| Formula | Case | Theory | Remark | Result |
|---|---|---|---|---|
| bare (0001) face of ruthenium | reaction Hf(NMe2)4 → Hf(NMe2)3* + NMe2* (Hf(NMe2)4 = tetrakis(dimethylamido)hafnium) at a full inhibitor layer of octylphosphonic acid (bound by OctPO3H2 → PC8H18O3* + ½ H2; 5.7 per nm²), less one molecule per cell,, surface cell area 1.57 nm² | r2SCAN+rVV10 | not checked against measurements; a surface atom is drawn up, over an unknown barrier; from a constrained structure, not a true saddle; the reference layer relaxed to a lower form | saddle-point energy relative to the isolated reactants 8.12 eV; ΔE‡ (from the adsorbed state) 8.86 eV; ΔE‡ shift of the TS level by the inhibitor (inhibited − uninhibited, best site on each) 11.32 eV |
| bare Cu(111) | reaction HfCp(NMe2)3 → C11H22HfN3* + H* (by C-H scission; HfCp(NMe2)3 = (cyclopentadienyl)tris(dimethylamido)hafnium) at a full inhibitor layer of thiophene (bound by thiophene → C4H3S* + ½ H2; 4.7 per nm²), less one molecule per cell,, 1.48 nm² cell | r2SCAN+rVV10 | not checked against measurements | saddle-point energy relative to the isolated reactants 0.20 eV; ΔE‡ (from the adsorbed state) 1.04 eV; ΔE‡ shift of the TS level by the inhibitor (inhibited − uninhibited, best site on each) 0.84 eV |
| amorphous HfO2 with 6.7 OH per 100 Å² of surface | reaction [C8H17S]* + Hf(NMe2)4 → NMe2* + [C8H17S]Hf(NMe2)3 (Hf(NMe2)4 = tetrakis(dimethylamido)hafnium) at a full inhibitor layer of 1-octanethiol (bound by OctSH + OH* → C8H17S* + H2O; 4.2 per nm²), surface cell area 1.19 nm² | rev-vdW-DF2//r2SCAN+rVV10 | not checked against measurements; a higher saddle may lie on the way; from a constrained structure, not a true saddle; one patch of a glass that a learned potential made | saddle-point energy relative to the isolated reactants 2.45 eV; ΔE‡ (from the adsorbed state) 3.03 eV |
| clean TiN(100) | reaction [C4H9S]* + Ru(EtCp)(NC4H4) → EtCp* + [C4H9S]Ru(NC4H4) (Ru(EtCp)(NC4H4) = (ethylcyclopentadienyl)(pyrrolyl)ruthenium) at a full inhibitor layer of butanethiol (bound by BuSH → C4H9S* + ½ H2; 5.6 per nm²), surface cell area 1.78 nm² | rev-vdW-DF2//r2SCAN+rVV10 | not checked against measurements; from a constrained structure, not a true saddle; the reference layer relaxed to a lower form | saddle-point energy relative to the isolated reactants 8.40 eV |
| bare Mo(110) | reaction C4H9S* + H2 → BuSH + H* at a full inhibitor layer of butanethiol (bound by BuSH → C4H9S* + ½ H2; 5.9 per nm²), 1.54 nm² cell | rev-vdW-DF2//r2SCAN+rVV10 | r2SCAN+rVV10 missed its lab check on layers' densities and losses; a higher saddle may lie on the way | saddle-point energy relative to the isolated reactants 0.71 eV |
| bare (110) face of tungsten | reaction MoO2Br2 → MoO2Br* + Br* at a full inhibitor layer of bis(dimethylamino)dimethylsilane (bound by SiMe2(NMe2)2 → SiC4H12N* + C2H6N*; 1.3 per nm²), surface cell area 1.48 nm² | rev-vdW-DF2//r2SCAN+rVV10 | not checked against measurements; a lower path may exist; from a constrained structure, not a true saddle; the inhibitors move aside, over an unknown barrier; the top may be a constrained point on the way into the layer | saddle-point energy relative to the isolated reactants -0.39 eV; ΔE‡ shift of the TS level by the inhibitor (inhibited − uninhibited, best site on each) 4.64 eV |
| amorphous SiO2 with 4.1 OH per 100 Å² of surface | reaction O-[C10H23Si]* + HfCp(NMe2)3 → O-Hf(C5H5)(NMe2)2* + [C10H23Si]NMe2 (HfCp(NMe2)3 = (cyclopentadienyl)tris(dimethylamido)hafnium) at a full inhibitor layer of (dimethylamino)dimethyl(octyl)silane (bound by SiMe2(nOct)(NMe2) + H* → SiC10H23* + C2H7N; 2.8 per nm²), surface cell area 1.45 nm² | HSE06-D3(BJ)//r2SCAN+rVV10 | not checked against measurements; a higher saddle may lie on the way; an unconfirmed saddle; one patch of a glass that a learned potential made; the slab has a lower form | saddle-point energy relative to the isolated reactants 2.78 eV; ΔE‡ (from the adsorbed state) 3.86 eV |
| bare (111) face of platinum | reaction [C5H4N]* + Hf(NMe2)4 → NMe2* + [C5H4N]Hf(NMe2)3* (Hf(NMe2)4 = tetrakis(dimethylamido)hafnium) at a full inhibitor layer of pyridine (bound by pyridine → C5H4N* + ½ H2; 4.2 per nm²), surface cell area 1.67 nm² | rev-vdW-DF2//r2SCAN+rVV10 | not checked against measurements; from a constrained structure, not a true saddle | saddle-point energy relative to the isolated reactants 2.99 eV; ΔE‡ (from the adsorbed state) 3.57 eV |
| θ-TaN(0001) terminated by a full layer of NH at the next N sites | reaction N-H* + Hf(NMe2)4 → N-Hf(NMe2)3* + HNMe2 (Hf(NMe2)4 = tetrakis(dimethylamido)hafnium), surface cell area 0.89 nm² | optB88-vdW//r2SCAN+rVV10 | r2SCAN+rVV10 missed its lab check on barriers; crowded by its periodic images; its electronic state is in doubt | saddle-point energy relative to the isolated reactants -0.12 eV |